Calculations on Cl on the Sc site at the coincidence interface between Al3Sc(111) and Ta-terminated TaN(0001) in the WC structure (one impurity atom per 0.87 nm², near-coincidence match of 1:4 surface cells, in-plane rotation 0°, misfit accommodated by straining TaN -1.6% and -1.6%) with RPBE (remark: the same calculation in r2SCAN missed its lab check; an idealized interface, with no sites tried inside the TaN; the conductor would break within itself first) yield a Rice-Wang change in the work of separation per solute atom (negative if embrittling) (solute on the Al3Sc fracture surface) of -2.04 eV.

With DFT (PBEsol), we obtain for H at the Σ17 (530)[001] symmetric tilt grain boundary in bcc Mo (one solute atom per 0.87 nm²) (remark: only its sign in r2SCAN was checked against measurements) a Rice-Wang change in the work of separation per solute atom (negative if embrittling) (solute at its most stable site on either fracture surface) of -0.53 eV.

Calculations on B-doped Σ9 (114)[1-10] symmetric tilt grain boundary of fcc Ir (solute coverage of one atom per 1.25 nm²) with DFT (PBEsol) (remark: only its sign in r2SCAN was checked against measurements; the parted cell's thin grains changed as it relaxed) yield a Rice-Wang change in the work of separation per solute atom (negative if embrittling) (solute at its most stable site on either fracture surface) of -0.50 eV.

Calculations on Cu impurity at the coincidence-matched Rh(111)/Ta(110) (bcc) heterointerface (one solute atom per 0.75 nm², with Ta strained -0.4% and -2.4% to fit a 6:5 surface-cell match at 19.5° rotation) with r2SCAN meta-GGA (remark: this method missed its lab check; an idealized interface, with no sites tried inside the Ta; the host has moments that may be an artifact; the conductor would break within itself first) yield a Rice-Wang change in the work of separation per solute atom (negative if embrittling) (solute on the Rh fracture surface) of -0.19 eV and a change in the work of separation per area (solute on the Rh fracture surface) of -0.04 J/m².

Calculations on an interstitial C atom at the Σ5 (210)[001] symmetric tilt boundary of fluorite-structured NiSi2 (solute coverage of one atom per 1.30 nm²) with r2SCAN meta-GGA (remark: not checked against measurements; the cut leaves faces that lie above the crystal's plain ones) yield a Rice-Wang change in the work of separation per solute atom (negative if embrittling) (solute left where the cleavage finds it) of 0.63 eV, a change in the work of separation per area (solute left where the cleavage finds it) of 0.08 J/m² and a free-surface segregation energy from an interstitial site in bulk NiSi2 (negative if bound) (solute left where the cleavage finds it) of -2.27 eV.

With RPBE, we obtain for Si substituting for Al at the Σ5 (310)[001] symmetric tilt grain boundary in L12 Al3Sc (one solute atom per 1.06 nm²) (remark: not checked against measurements) a Rice-Wang change in the work of separation per solute atom (negative if embrittling) (solute left where the cleavage finds it) of -0.23 eV.

With r2SCAN meta-GGA, we obtain for N at the coincidence interface of Mo(110) with Ru(0001) (one solute atom per 1.05 nm², matched at 15:16 surface cells, rotated by 24.7°, Ru strained by 3% and 0.9%) (remark: this method missed its lab check; an idealized interface, with no sites tried inside the Ru) a Rice-Wang change in the work of separation per solute atom (negative if embrittling) (solute on the Ru fracture surface) of -1.17 eV and a change in the work of separation per area (solute on the Ru fracture surface) of -0.18 J/m².

With r2SCAN meta-GGA, we obtain for Al at the hcp Ru Σ7 (21-30)[0001] symmetric tilt GB (solute coverage of one atom per 0.61 nm²) (remark: only its sign was checked against measurements; the host has moments that may be an artifact) a Rice-Wang change in the work of separation per solute atom (negative if embrittling) (solute at its most stable site on either fracture surface) of -0.65 eV and a change in the work of separation per area (solute at its most stable site on either fracture surface) of -0.17 J/m².